Simulation summary

| formula | case | theory | remark | mean distance between calcium and its coordinating neighbours [angstrom] | minimum Ca bond distance d_min [angstrom] | effective coordination number (ECoN) of Ca | maximum displacement d_max of Ca from its ideal site [angstrom] | mean distance between titanium and its coordinating neighbours [angstrom] | minimum Ti bond distance d_min [angstrom] |
|---|---|---|---|---|---|---|---|---|---|
| perovskite CaTiO3 with 1 Y and 1 Ta both substituting for Ti per 8 formula units | lowest-energy configuration found, zero stress, space group P1 | r2SCAN+rVV10 | not checked against measurements | 2.447 | 2.272 | 7.1 | 0.34 | 1.949 | 1.824 |